DFT results

formula & space group & case & method & remark & result & measured \\
\hline
WO2 & P21/c & (110) surface, on: cation & r2SCAN+U & - & E_ads(H2O) on a metal or metalloid ion -1.57 eV; E_ads(NH3) on a metal or metalloid ion -1.87 eV; adsorption energy difference (H2O minus NH3) at a metal or metalloid cation site 0.30 eV & - \\
Sr4Ru4O11 & Pm & - & r2SCAN & - & crystallographic density D_x 6.36 g/cm^3; formation energy with respect to competing phases 103 meV per atom; energy of cohesion 5.30 eV atom⁻¹; density of states at the Fermi level 0.34 per eV per atom & - \\
CoGaAl2O6(11-1) surface & P2/c & without spin polarization & r2SCAN & - & surface energy σ 1.8 J/m2 & - \\
Bi2MoO5Cl2 & P2/c & - & G0W0@r2SCAN & - & computed electronic energy gap E_g in the G0W0 approximation 3.98 eV & - \\
KNaO & P4/nmm & - & r2SCAN & - & magnetization M 0.0 Bohr magnetons per atom & - \\
Bi3AsO6 & P21 & - & r2SCAN & - & magnetization M 0.0 Bohr magnetons per atom & - \\
BaZrP2 & R-3m & - & r2SCAN & - & rigidity modulus 47 GPa; Young modulus 116 GPa & - \\
AcCo2Si2(013) surface & P21/c & without spin polarization & r2SCAN & - & WF 3.8 eV & - \\
HfZr2C3 & C2/m & - & r2SCAN & - & volume 13 Å³/atom & - \\
LiSiB6 & Imma & (112) surface & r2SCAN & perhaps lowered by a distortion & surface energy σ 2.1 J/m2 & - \\
HfNiCu2 & Pmmn & - & r2SCAN & - & volume 13 Å³/atom & - \\
Ag5CuV2O8 & P1 & - & HSE06 & - & computed fundamental gap including spin–orbit effects 1.71 eV & - \\
Zr2Ta2C3N & I4/mmm & - & r2SCAN & - & volume 12 Å³/atom & - \\
KTh2O2 & I4/mmm & - & r2SCAN+rVV10 & - & heat of formation -2.0 eV atom⁻¹ & - \\
MnTaO2N & Cc & - & r2SCAN+rVV10 & - & bulk modulus 191 GPa & - \\
lanthanum fluoride(101) surface & Pnma & - & r2SCAN & - & surface energy σ 0.6 J/m2 & - \\
KCu3Ni3Sc(P2O7)4 & P1 & - & r2SCAN+U & - & rigidity modulus 57 GPa; Young modulus 147 GPa & - \\
TiAl12(321) surface & I4/m & - & r2SCAN & on (321), next to Al and Ti & r²SCAN barrier height ΔE‡ for dissociating adsorbed N2 0.97 eV; r2SCAN activation energy for N2 dissociation from the gas phase 0.33 eV; r²SCAN co-adsorption energy of adjacent N2 fragments -2.61 eV; E_TS for N2 dissociation in r2SCAN 0.33 eV & - \\
Ru4Pt3(001) surface & I4/mmm & - & r2SCAN & on (001), with the saddle 0.44 eV below the gas & r2SCAN activation energy for H2S dissociation from the gas phase 0.00 eV & - \\
LaPd2 & Pnma & - & r2SCAN & - & computed band-gap energy 0.0 eV & - \\
SbTe & P-3m1 & - & rev-vdW-DF2 & - & magnetization M 0.0 Bohr magnetons per atom & - \\
NaBa4Lu3H6O6 & R-3c & - & r2SCAN & - & magnetization M 0.0 Bohr magnetons per atom & - \\
LiMg3InTe5 & P1 & - & HSE06 & - & computed band-gap energy 2.7 eV & - \\
Pb2ZrO6 & P21/c & - & r2SCAN & - & crystallographic density D_x 8.13 g/cm^3; formation energy with respect to competing phases 45 meV per atom; energy of cohesion 5.00 eV atom⁻¹ & - \\
LiYMgSe3 & C2/m & - & r2SCAN+rVV10 & - & magnetization M 0.0 Bohr magnetons per atom & - \\
Sr5V3O13(0001) surface & P-6 & - & r2SCAN & may be polar & surface energy σ 0.7 J/m2 & - \\
calcium zinc oxysulfide & P63mc & neutral O vacancy, O-rich conditions & r2SCAN & - & defect formation enthalpy ΔH_f 5.1 eV & - \\
AlRhO3 & R-3 & - & r2SCAN & - & bulk modulus 248 GPa & - \\
tantalum monosulfide(113) surface & P4/nmm & - & r2SCAN+rVV10 & - & surface energy σ 0.5 J/m2 & - \\
alpha-PbO2-type germanium dioxide & Pbcn & - & r2SCAN+rVV10 & - & crystallographic density D_x 6.38 g/cm^3; formation energy with respect to competing phases 33 meV per atom; energy of cohesion 5.12 eV atom⁻¹ & GeO2 (phase not stated): cohesive energy 5.01 eV per atom (heats of formation); GeO2 (tetragonal, P42/mnm): density 6.229 g/cm³ \\
BaSmAlO4 & P212121 & - & r2SCAN & - & heat of formation -3.4 eV atom⁻¹ & - \\
MgMo6Cl14 & R-3 & - & r2SCAN+rVV10 & - & volume 24 Å³/atom & - \\